DFT results

[optB88-vdW] MoMnCdAl9 [P-6m2]: density of states within about 0.4 eV of the Fermi level = 0.492 states/eV per atom, spin polarisation near the Fermi level = -14.30 %, largest spin moment on one atom = 1.269 μB